Computed values

compound	case	method	remark	result
the aqueous cleavage of the Ge-N bond of GeF3-NH2 (a cluster model of the oxidised surface of a nitride of Ge) by HF	3 further explicit waters, etchant at 1 mol/L, associative path	DLPNO-CCSD(T)/CBS//B3LYP-D4 plus ωB97M-V/SMD solvation	this method missed its lab check	ΔG(TS4) relative to reactants at infinite separation, Ge-N breaks, 3 H transfers, 25 °C 17.2 kJ mol⁻¹; Gibbs free energy change from the separated reactants to the product complex at 25 °C -74.4 kJ mol⁻¹
the aqueous cleavage of the Si-O bond of Si(OH)F2-OSi(OH)3 (a cluster model of SiO2) by HO2⁻ (keeping its O-O bond)	3 further explicit waters, etchant at 1 mol/L, associative path	LC-ωPBE-D3(BJ)/SMD//B3LYP-D4	this method missed its lab check; in ωB97M-V/SMD it lies below a neighboring minimum, so is no barrier from that side	ΔG(isolated reactants → Si–O cleavage TS4) at 25 °C 6.4 kJ mol⁻¹
the aqueous cleavage of the Si-N bond of Si(NH2)2-NH in the ring Si(NH2)2NH(SiH2NH)3 (a cluster model of silicon nitride) by water (helped by H3PO4)	3 further explicit waters, etchant at 1 mol/L, associative path	ωB97M-V/SMD//B3LYP-D4	this method missed its lab check; in ωB97M-V/SMD it lies below a neighboring minimum, so is no barrier from that side	TS4 Gibbs energy ΔG referenced to the separate reactants at 25 °C (transfer of hydrogen) -24.8 kJ mol⁻¹